First-principles data

Within HSE06 hybrid DFT, B on N's site in GaAl7N8 in Cm (an ordered alloy, on the 4b site with 3 Al + 1 Ga neighbours at a mean 1.90 Å) (remark: this charge state isn't settled) is found to have a d<sub>NN</sub>(B–N) at q = +4 of 1.49 Å, a B off-site displacement, q = +4 of 2.49 Å, a d<sub>NN</sub>(B–N) at q = +2 of 1.53 Å, a B off-site displacement, q = +2 of 1.91 Å, a d<sub>NN</sub>(B–Ga) at q = +1 of 2.09 Å and a B off-site displacement, q = +1 of 0.04 Å.
An O atom (bonded to 3 Hf at 1.99 to 2.15 Å; 4.1 Å into the amorphous HfO2 from the electrode's outer plane) in a stack of amorphous HfO2 between TiN(001) electrodes with 5.2 more O per nm² was studied in r²SCAN ΔSCF (remark: atoms' shifts narrowly missed their lab check; one small model of the interface; the stack has a lower, rebuilt form; the shift's zero is unsure by a few tenths of an eV), where its O 1s binding energy shift relative to the average in amorphous HfO<sub>2</sub> at 3 to 5.5 Å from the metal equals -0.43 eV.
gaseous FeI2(CO)3 (name: tricarbonyldiiodoiron) was studied in ωB97X-D3(BJ) (remark: a ground state's spin is unsure), where its maximum C–Fe–I valence angle equals 103 ° and its θ(I–Fe–I) equals 154 °.
aqueous [VO2(H2PO4)(H2O)3] (octahedral, singlet, ligand bound by 1 phosphoryl O, protonated at phosphoryl O ×2; ligand, in any protonation state: phosphate) was studied in ωB97M-V/SMD//B3LYP-D4 with 12 explicit outer waters, where its sum of IAO charges on the outer-shell water molecules equals 0.24 e.
Within rev-vdW-DF2, a PtS<sub>2</sub> bilayer with antiparallel layers shifting laterally from AbC AcB to AbC BaC stacking order (+4% in-plane biaxial strain, sites labeled bottom to top, uppercase for anions and lowercase for cations) (remark: not checked against measurements; sensitive to the choice of valence shells) is found to have a layer-layer binding energy of 21.71 meV Å⁻², a sliding activation barrier E<sub>a</sub> of 29.14 meV per unit cell, an area-normalized sliding barrier of 2.473 meV Å⁻² and a critical shear stress for interlayer sliding of 587 MPa.
Within scalar-relativistic r²SCAN, an isolated pair of neutral Ne and Kr atoms (lowest electronic state found) is found to have an E<sub>HOMO</sub> at R = 0.45 Å of -4.54 eV, an E<sub>HOMO</sub> at R = 0.5 Å of -4.60 eV, an E<sub>HOMO</sub> at R = 0.6 Å of -4.29 eV, an E<sub>HOMO</sub> at R = 0.7 Å of -4.05 eV, an E<sub>HOMO</sub> at R = 0.8 Å of -3.91 eV and an E<sub>HOMO</sub> at R = 0.9 Å of -3.80 eV.
gaseous SiH2I2 was studied in ωB97X-D3(BJ), where its total dipole moment equals 0.84 D.
Tricarbonyl(1,3-cyclohexadiene)ruthenium adsorbed on a full inhibitor layer of acetic acid (bound by AcOH + NH2* → C2H3O2* + NH3; 4.3 per nm²), less one molecule per cell, on amorphous Si<sub>3</sub>N<sub>4</sub> film surface with NH<sub>2</sub> and NH site densities of 4.3 and 4.3 nm⁻², respectively (1.16 nm² surface unit cell, gas-phase pressure of 10 Pa) was studied in transition-state theory on r²SCAN+rVV10 (remark: not checked against measurements; one patch of a glass that a learned potential made; the slab has a lower form; with estimated vibrations), where its log10 of the equilibrium site occupancy (fraction of sites) by the intact molecule at 250 °C, neglecting reactions equals -7.2.
An O atom (bonded to 1 In and 3 Zn; to 1 In and 2 Zn without the defect; 3.68 Å from the defect) at interstitial H (charge +1; as a hydroxyl; nearest metals Zn at 2.6 Å, Zn at 2.6 Å, In at 2.8 Å, In at 2.9 Å and Ga at 3.2 Å) in amorphous InGaZnO4 of low density (5.24 g/cm³) was studied in r2SCAN meta-GGA (remark: such values missed their lab check; a learned potential made the glass), where its ¹⁷O quadrupole coupling constant (C_Q) equals 2.43 MHz and its quadrupolar asymmetry parameter η<sub>Q</sub> equals 0.89.
one F atom replacing one O atom in amorphous In-Ga oxide (In:Ga atomic ratio 1:1) (site-averaged value) was studied in HSE06 (relaxed in HSE06) (remark: a learned potential made the glass; not checked against measurements; some sites trap no further electrons; some of its traps are shallow in r2SCAN, and may ionise in a larger cell), where its transition level ε(1+/1−) measured down from the CBM equals -0.73 eV.
Within DFT (PBEsol), the band of the O-H stretch of weakly hydrogen-bonded OH bonded to Si (the lower in wavenumber of 2 such; one mode per cell) at the reacting site after the step Hf-O-H* + ZrCl4 → Hf-O-ZrCl3* + HCl (earlier: HfCl4 binds at O-H and loses Cl as HCl, then H2O replaces the grafted group's Cl with OH, releasing HCl (three times)) on α-cristobalite SiO2(101) with 4.9 single silanols per nm² (1.6 nm² cell) (remark: the product may have lower forms) is found to have a mean internuclear distance r of the bonds taking part in the stretch of 0.988 Å.
Co at the Σ5 symmetric tilt grain boundary on the (210) plane with [001] tilt axis in fcc Cu (Γ = 1/0.86 atoms/nm²) was studied in DFT (PBEsol) (remark: the same calculation in r2SCAN missed its lab check), where its solute segregation energy to the lowest-energy site from a substitutional site in bulk Cu (negative if bound) equals 0.12 eV.
The reaction SiH2Cl* → SiH* + HCl(g) (elimination from an adsorbed fragment; the group's Cl leaves with one of its own H atoms) at the two atoms of one dimer (Ge-SiH2Cl and Ge-H) on otherwise H-covered Si(001)-2×1 (2.36 nm² cell) was studied in RPBE//r²SCAN+rVV10 (remark: not checked against measurements), where its E<sub>a</sub> from the start of the path equals 2.66 eV, its reverse activation barrier measured from the adsorbed final state equals 0.17 eV and its overall kinetic barrier for reaction and desorption (largest cumulative climb between any state and a later one) equals 2.75 eV.
Within detailed balance with unit sticking on RPBE//rev-vdW-DF2, CH<sub>3</sub>CHCH<sub>2</sub> on Mo(321) (remark: the same calculation in rev-vdW-DF2 missed its lab check on binding energies) is found to have a common logarithm of the desorption rate coefficient k<sub>des</sub> in s⁻¹ at 200 °C of 8.4, a common logarithm of the desorption rate coefficient k<sub>des</sub> in s⁻¹ at 300 °C of 9.9 and a common logarithm of the desorption rate coefficient k<sub>des</sub> in s⁻¹ at 400 °C of 11.0.
the surface reaction Ta(CH<sub>3</sub>O)<sub>2</sub>(NH)* → Ta(CH<sub>3</sub>O)<sub>2</sub>* + NH* on the N termination of ε-phase TaN(10-11) was studied in rev-vdW-DF2, where its tantalum-nitrogen distance in the activated complex (bond being broken) equals 3.22 Å, its magnitude of the TS imaginary frequency with the slab atoms held fixed equals 30 1/cm, its q<sub>Bader</sub>(ads) at the TS equals -0.48 e and its ZPE correction to E<sub>a</sub>,fwd equals -0.02 eV.
AlHF<sub>2</sub>* dissociation to AlHF* + F* at the (110) surface of tungsten was studied in r²SCAN+rVV10//rev-vdW-DF2 (remark: this method puts whole depositions too far uphill), where its ΔE<sub>r</sub> (each adsorbed species calculated separately) equals 0.32 eV.
Within PBE0-D3(BJ)//ωB97X-D3(BJ), gaseous HfCp2Br2 (name: dibromobis(cyclopentadienyl)hafnium) (remark: not checked against measurements) is found to have an IP_vert of 8.22 eV, an IE_ad of 8.07 eV, a vertical electron affinity of 0.41 eV, an electron affinity (adiabatic) of 0.83 eV and a negative-ion vertical detachment energy of 1.08 eV.
An O atom (bonded to 3 In and 1 Zn; 3.00 Å from the defect) at an O vacancy (charge +2; the missing O was bonded to 2 In and 1 Ga; nearest metals In at 2.3 Å, In at 2.3 Å, Ga at 2.4 Å, Zn at 2.6 Å and Zn at 3.4 Å) in amorphous In-Ga-Zn oxide (In:Ga:Zn = 4:2:3) was studied in HSE06 on r²SCAN geometries (remark: such values missed their lab check; a learned potential made the glass), where its ¹⁷O quadrupole coupling constant (C_Q) equals -2.81 MHz.
Within HSE06 on r²SCAN geometries, an In atom (bonded to 6 O; 3.92 Å from the defect) at interstitial H (charge +1; as a hydroxyl; nearest metals Zn at 2.4 Å, Zn at 2.5 Å, In at 2.5 Å, Zn at 2.5 Å and Ga at 2.6 Å) in amorphous mixed oxide of indium, gallium and zinc in the atomic proportions 5:1:6 (remark: such values missed their lab check, which had only other elements; a learned potential made the glass) is found to have a C_Q (e²qQ/h) of ¹¹⁵In of 116 MHz.
the reaction Cu(Cp)* → Cu(cyclo[CCHCHCHCH])* + H* on Al-terminated θ-CuAl2(001) was studied in RPBE//rev-vdW-DF2, where its forward activation barrier from the adsorbed reactant equals 1.84 eV.
A C atom (bonded to H, O and 2 C) of intact adsorbed iPrOH on bare α-Al2O3(0001) (coverage 0.73 per nm²) was studied in HSE06 ΔSCF on r²SCAN+rVV10 geometries, where its binding energy E<sub>b</sub> of the carbon 1s level with respect to the vacuum level of the surface without adsorbates (calibrated to one measured line) equals 292.88 eV.
the gas-phase dissociative electron attachment e⁻ + ZnMe(OMe) → Zn(OMe) + CH3⁻ was studied in B2GP-PLYP-D3(BJ)//ωB97X-D3(BJ) (remark: not checked against measurements), where its 0 K thermochemical limit for the reaction equals 3.20 eV.
Within r2SCAN meta-GGA, an ordered alloy with Ge on 1 of 32 Si sites in Si in Fd-3m (neutral Si31Ge cell of symmetry I-43m, in shear on (111) along [11-2], other stresses relaxed) is found to have a strain energy at 1.4% shear strain of 0.7 meV atom⁻¹, a strain energy at 3.5% shear strain of 4.5 meV atom⁻¹, a strain energy at 7% shear strain of 17.6 meV atom⁻¹, a strain energy at 10.5% shear strain of 38.3 meV atom⁻¹, a strain energy at 14% shear strain of 65.1 meV atom⁻¹ and a strain energy at 17.5% shear strain of 97.0 meV atom⁻¹.
an isolated pair of neutral Ca and Os atoms (lowest electronic state found, spin-unrestricted) was studied in scalar-relativistic r²SCAN, where its net number of unpaired spins at a separation of 0.3 Å equals 0.00, its net number of unpaired spins at a separation of 0.35 Å equals 0.00, its net number of unpaired spins at a separation of 0.4 Å equals 0.00, its net number of unpaired spins at a separation of 0.45 Å equals 0.00, its net number of unpaired spins at a separation of 0.5 Å equals 0.00 and its net number of unpaired spins at a separation of 0.6 Å equals 0.00.
Within PBE0-D3(BJ)/SMD//B3LYP-D4 with no outer waters, the aqueous equilibrium [TaO(OH)4(H2O)]⁻ + C6H8O7 ⇌ [Ta(C6H5O7)(OH)3]⁻ + 3 H2O (ligand, in any protonation state: citrate) (remark: not checked against measurements, and ωB97M-V/SMD's mean absolute error on binding constants is 8.1 log units) is found to have a log K at 25 °C of 22.3.
Within DD-r²SCAN, a complex of Si substituting for La and an O monovacancy in hexagonal lanthanum oxide (minimum-energy configuration at every charge state) (remark: not checked against measurements) is found to have a charge-state +1 relaxation volume, Fermi level pinned to the valence band edge of -1.1 Å³, a relaxation volume for q = +1, E<sub>F</sub> at the CBM of -0.7 Å³, a sensitivity of the defect formation energy to biaxial tensile strain in the (001) plane, charge state +1, electron chemical potential at the VBM of 256 meV/%, a lowest slope of formation energy vs. tensile strain among defect orientations, uniaxial stress along [100], charge +1, Fermi level at the valence band maximum of 43 meV/% and a maximum strain derivative of the defect formation energy over orientations, uniaxial tension along [100], charge state +1, Fermi level at the VBM of 61 meV/%.
gaseous BMeI2 (name: diiodo(methyl)borane) was studied in B2GP-PLYP-D3(BJ)//ωB97X-D3(BJ), where its IP_vert equals 9.17 eV.
Within ωB97M-V//ωB97X-D3(BJ), gaseous OsO2F⁻ (singlet, anion of: fluorodioxoosmium) is found to have a ΔE<sub>elec</sub>(triplet − singlet) of 0.43 eV.
A C atom (bonded to H and 2 C; one of 5 alike) of intact adsorbed aniline on bare MgO(100) (coverage 0.71 per nm²) was studied in r²SCAN on r²SCAN+rVV10 geometries, where its ground-state Bader charge of C equals 0.04 e, its q<sub>Bader</sub>(C) with the core hole (hole charge included) equals -1.28 e, its increase in the adsorbate's Bader electron population with the core hole (an overestimate of the charge transfer) equals 0.12 and its max–min spread in initial-state C 1s chemical shifts among like atoms equals 0.29 eV.
Within ωB97M-V//PBE0-D3(BJ), the gas-phase reaction Ca(OtBu)2 → Ca(OH)(OtBu) + Me2C=CH2 (remark: not checked against measurements) is found to have a reaction enthalpy ΔH<sub>r</sub> at T = 298 K of 61.5 kJ mol⁻¹, a ΔG (298 K, 1 bar) of 11 kJ mol⁻¹, a ΔG (500 K, 1 bar) of -26 kJ mol⁻¹ and a ΔG (700 K, 1 bar) of -63 kJ mol⁻¹.
Within a collision-limit estimate on PBE0-D3(BJ), the gas-phase reaction WCp(CO)2(NO) → WCp(CO)2 + NO (remark: not checked against measurements; a ground state's spin is unsure) is found to have a maximum possible log10 k∞ at 200 °C, k∞ in s⁻¹ of -23.3, a maximum possible log10 k∞ at 300 °C, k∞ in s⁻¹ of -15.8 and a maximum possible log10 k∞ at 400 °C, k∞ in s⁻¹ of -10.5.
An O atom (neighbours In at 2.01 Å (which has 5 O), Zn at 2.08 Å (4 O), In at 2.12 Å (6 O), In at 2.38 Å (6 O)) in amorphous InZnO_x (In/Zn = 1/1) (defect-free, melt-quenched sample 2) was studied in r2SCAN meta-GGA (remark: not checked against measurements; a learned potential made the glass), where its initial-state O 1s core-level shift (CLS) from the mean O binding energy in the defect-free film equals -0.21 eV.